Simulation summary

Within rSCAN, Ca₄IrRhAg₂N₂ (space group I4/mmm) (remark: doubtful: it includes the strain energy of another functional's geometry) is found to have an energy of mixing from Ca2RhAgN and Ca2IrAgN in the P4/mmm structure of -2.640 meV/atom.